{"formula": "CaMn₂Bi₂", "sg": "No. 164", "case": "neutral V_Mn, 30-atom cell, μi = μi(pure element)", "xc": "rMS-RPBEl", "remark": "doubtful: it includes the strain energy of another functional's geometry", "formation energy [eV]": 0.89}
{"formula": "CdAl2Te4", "sg": "P-42m", "xc": "HSE12s", "theoretical largest Eg near the Fermi energy [eV]": 2.230, "theoretical HOMO-LUMO energy gap ΔEHL [eV]": 2.230}
{"formula": "GaPO₂S₂", "sg": "No. 1", "case": "Sb_S (site 1 of 2), 1 of 12 replaced", "xc": "PBEsol", "remark": "doubtful", "theoretical largest Eg near the Fermi energy [eV]": 1.068}
{"formula": "Ga₂Se₂Te", "sg": "No. 109", "case": "Bi_Ga, 1 of 16 replaced", "xc": "MACE-MPA-0 (machine-learned potential)", "substitution energy E_sub [eV]": 1.36}